{"formula": "LaMgInTe3", "sg": "Cmcm", "xc": "r²SCAN+rVV10", "remark": "elastically unstable", "mass density [g/cm³]": 5.26}
{"formula": "Fe13Ir3", "sg": "P4/mmm", "xc": "r2SCAN meta-GGA", "volume scaling exponent of the magnetic moment": 0.52, "incompressibility K [GPa]": 204}
{"formula": "Ba2Sb2S5", "sg": "Ima2", "xc": "r²SCAN+rVV10", "electron effective mass for density of states calculations [m_e]": 0.66, "effective density of states in the conduction band at 300 K [cm⁻³]": 1.3e+19, "energy difference between the first and second conduction bands [eV]": 0.01, "effective mass of holes [m_e]": 0.21, "hole density-of-states effective mass [m_e]": 0.20, "effective density of states at the valence band edge at 300 K [cm⁻³]": 2.2e+18}
{"formula": "FeCoPt2", "sg": "Cmmm", "xc": "r2SCAN meta-GGA", "calculated band gap in the presence of spin-orbit coupling [eV]": 0.00}
{"formula": "CrRh6Al", "sg": "P4/mmm", "xc": "r2SCAN meta-GGA", "modulus of the aluminum nuclear quadrupole coupling e²Qq/h [MHz]": 0.622, "max. NQR freq. (Al) [MHz]": 0.187}
{"formula": "Hf4SiC2S", "sg": "P-6m2", "xc": "r2SCAN meta-GGA", "Hf–C nearest-neighbor distance [angstrom]": 2.27, "Hf–S nearest-neighbor distance [angstrom]": 2.64, "Hf–Si nearest-neighbor distance [angstrom]": 2.81}
{"formula": "Mg2NiCu", "sg": "P4/mmm", "xc": "r2SCAN meta-GGA", "V/N [A^3/atom]": 14.5}
{"formula": "Mn3PtS8", "sg": "R-3m", "xc": "r²SCAN+rVV10", "spacing between the uppermost valence band and the next one of like spin [eV]": 0.00}
{"formula": "AgAu2Al2", "sg": "P4/mbm", "xc": "r2SCAN meta-GGA", "formation energy from the elements [eV atom⁻¹]": -0.22}
{"formula": "C4H4N2", "sg": "Pna21", "xc": "r2SCAN meta-GGA", "r2SCAN band gap without spin-orbit coupling [eV]": 3.55}
{"formula": "CsTlSc2Br8", "sg": "R-3", "xc": "r²SCAN+rVV10", "formation energy from the elements [eV atom⁻¹]": -1.72}
{"formula": "Co21Al2B6", "sg": "Fm-3m", "xc": "r2SCAN meta-GGA", "modulus of rigidity [GPa]": 92.7, "elastic modulus (E) [GPa]": 245, "Poisson's ratio": 0.32, "mass density [g/cm³]": 8.04, "incompressibility K [GPa]": 231, "elastic anisotropy index Aᵁ": 0.61}
{"formula": "Ag2HgAuCl6", "sg": "P1", "xc": "r²SCAN+rVV10", "me* (9° from [011]) [m_e]": 5.3, "me* (12° from [01−1]) [m_e]": 28}
{"formula": "LaNb2O6", "sg": "C2/m", "xc": "r2SCAN meta-GGA", "unscreened free-electron (Drude) plasma energy [eV]": 2.19, "smallest principal Drude plasma energy ħω_p [eV]": 0.09, "first (lowest) plasmon energy [eV]": 1.81, "threshold photon energy ħω_ib for interband absorption [eV]": 1.17, "above-plasmon transparency window width [eV]": 2.14, "solar-weighted absorptance of an optically thick sample [%]": 74}
{"formula": "Hf10NbAlSb4", "sg": "I422", "xc": "r2SCAN meta-GGA", "N(EF) with SOC [per eV per atom]": 0.77}
{"formula": "YFe2O4", "sg": "C2/m", "xc": "r²SCAN+U", "elastic stiffness C44 [GPa]": 78.2, "elastic stiffness C55 [GPa]": 74.8, "elastic stiffness C66 [GPa]": 56.2, "elastic stiffness C15 [GPa]": 8.0, "elastic stiffness C25 [GPa]": -5.6, "elastic stiffness C35 [GPa]": -6.3}
{"formula": "Mg2NbRh3", "sg": "P-3m1", "xc": "r2SCAN meta-GGA", "bulk modulus B [GPa]": 170}
{"formula": "BiWO4F", "sg": "C2/m", "xc": "r2SCAN meta-GGA", "E(VB) − E(VB−1) [eV]": 0.23}
{"formula": "KDy(C2O4)(SO4)·H2O", "sg": "P21/c", "xc": "r²SCAN+rVV10", "remark": "4f levels left out", "slope of Eg versus pressure [meV/GPa]": 13.5, "calculated ∂Eg/∂(ln V) [eV]": -0.75, "calculated logarithmic volume derivative of the minimum direct bandgap [eV]": -0.75, "incompressibility K [GPa]": 56.0}
{"formula": "RbRhUSe3", "sg": "Cmcm", "xc": "r²SCAN+rVV10", "Rb 4p electron count per atom (filled states)": 6.0, "band center ε_4p − EF of occupied Rb states [eV]": -11.49, "Rh 4d electron count per atom (filled states)": 8.1, "band center ε_4d − EF of occupied Rh states [eV]": -2.36, "U 6d electron count per atom (filled states)": 2.8, "U 5f electron count per atom (filled states)": 2.9}
{"formula": "NiRhAl2", "sg": "P4/mmm", "xc": "r2SCAN meta-GGA", "Ni 3d electron count per atom (filled states)": 9.0, "band center ε_3d − EF of occupied Ni states [eV]": -2.45, "Rh 4d electron count per atom (filled states)": 8.5, "band center ε_4d − EF of occupied Rh states [eV]": -3.46, "Al 3p electron count per atom (filled states)": 2.2, "band center ε_3p − EF of occupied Al states [eV]": -4.64}
{"formula": "RbH3", "sg": "R3m", "xc": "r2SCAN meta-GGA", "electric field gradient (EFG) Vzz at rubidium nuclei [×10²¹ V/m²]": -0.75, "asymmetry parameter of the electric field gradient at Rb": 0.03, "modulus of the rubidium nuclear quadrupole coupling e²Qq/h [MHz]": 2.41, "max. NQR freq. (Rb) [MHz]": 1.20}
{"formula": "MoFeAs", "sg": "Pnma", "xc": "r2SCAN meta-GGA", "Fe–As nearest-neighbor distance [angstrom]": 2.31, "Mo–As nearest-neighbor distance [angstrom]": 2.56}
{"formula": "Ag5PSe6", "sg": "C2/m", "xc": "r2SCAN meta-GGA", "Re(ε) at 633 nm": 0.88, "Im(ε) at 633 nm": 5.5}